According to ωB97M-V/C-PCM//B3LYP-D4, the aqueous oxidation of the Si-Si bond of SiH2-Si on an edge of a ten-atom cage cut from silicon and capped with H, as on a (100) face (a cluster model of silicon) by peracetic acid (3 additional explicit water molecules, 1 M etchant, single-step oxidation) (remark: this method missed its lab check; the change with temperature is unreliable) has a common logarithm of the transition-state theory (TST) rate per bond per second in 1 molar etchant at 80 °C of -9.1.
According to LC-ωPBE-D3(BJ)/SMD//B3LYP-D4, splitting of Si(CH$_3$)(OH)$_2$–OSiH$_3$ (a cluster mimicking low-k organosilica) at the Si–O bond by HCl under aqueous conditions (with 3 extra water molecules treated explicitly, 1 mol L⁻¹ preassembled etchant, via an associative pathway) (remark: this method missed its lab check; the change with temperature is unreliable) has a common logarithm of the transition-state theory (TST) rate per bond per second with 1 molar pre-associated etchant at 80 °C of -0.9.
At the ωB97M-V/C-PCM//B3LYP-D4 level, the Al-O bond-breaking step in the wet etch of Al(OH)$_2$(H$_2$O)-OSi(OH)$_3$ (cluster model of Al silicate) by aqueous H$_2$O$_2$ (O-O bond retained) (3 added explicit waters, c(etchant) = 1 mol/L, via initial addition of the new group to the metal) (remark: this method missed its lab check; the change with temperature is unreliable; the metal has fewer neighbors than in many solids, so may react far more easily than its film; the metal may hold too few waters; ωB97M-V's barriers on metals are below measured ones; forms with a further bridge, which can be much lower, were left out) shows a common logarithm of the transition-state theory (TST) rate per bond per second in 1 molar etchant at 80 °C of 4.0.
At the LC-ωPBE-D3(BJ)/SMD//B3LYP-D4 level, the aqueous cleavage of the Si-C bond of Si(OH)3-CH2Cl (a cluster model of a low-k film, as made or after a plasma) by F⁻ (associative attack at 1 molar etchant, with 3 more water molecules included explicitly) (remark: this method missed its lab check; the change with temperature is unreliable) shows a common logarithm of the transition-state theory (TST) rate per bond per second in 1 molar etchant at 80 °C of -10.5.
At the r2SCAN-D4/SMD//B3LYP-D4 level, the Si–N bond-breaking reaction of Si(NHSiH$_3$)$_2$(OH)-NHSiH$_3$ (a cluster representing silicon nitride) with HF and H$_3$PO$_4$ in water (with 3 extra water molecules treated explicitly, 1 mol L⁻¹ preassembled etchant, via an associative pathway) (remark: this method missed its lab check; the change with temperature is unreliable; another path, with a much lower barrier, may be taken instead; ωB97M-V's Si-N barriers are far below those from measured etch rates) shows a common logarithm of the transition-state theory (TST) rate per bond per second with 1 molar pre-associated etchant at 80 °C of 0.6 and a common logarithm of the transition-state theory (TST) rate per bond per second with 1 molar pre-associated etchant at 160 °C of 3.1.
According to PBE0-D3(BJ)/SMD//B3LYP-D4, the reaction of H$_3$PO$_4$ with Ge(OH)$_3$–OGeH$_3$ (model compound for GeO$_2$) that cleaves the Ge–O linkage in aqueous solution (associative attack at 1 molar etchant, with 3 more water molecules included explicitly) (remark: this method missed its lab check; the change with temperature is unreliable) has a common logarithm of the transition-state theory (TST) rate per bond per second in 1 molar etchant at 80 °C of 5.7 and a common logarithm of the transition-state theory (TST) rate per bond per second in 1 molar etchant at 160 °C of 4.8.
According to ωB97M-V/C-PCM//B3LYP-D4, the oxidation of the Ge–Si bond in the SiGe cluster model GeH(SiH$_3$)F-SiH$_3$ by HO$_2$⁻ in water (3 more waters included explicitly, 1 mol dm⁻³ etchant, oxidation proceeds stepwise) (remark: this method missed its lab check; the change with temperature is unreliable; ωB97M-V's barriers for Ge and SiGe are far above those from measured etch rates) has a common logarithm of the transition-state theory (TST) rate per bond per second in 1 molar etchant at 80 °C of 6.6.
At the r2SCAN-D4/SMD//B3LYP-D4 level, the aqueous oxidation of the Ge-Ge bond of GeH(GeH3)(OH)-GeH3 (a cluster model of germanium) by peracetic acid (3 further explicit waters, etchant at 1 mol/L, multistep oxidation) (remark: this method missed its lab check; the change with temperature is unreliable; ωB97M-V's barriers for Ge and SiGe are far above those from measured etch rates) shows a common logarithm of the transition-state theory (TST) rate per bond per second in 1 molar etchant at 80 °C of 1.3.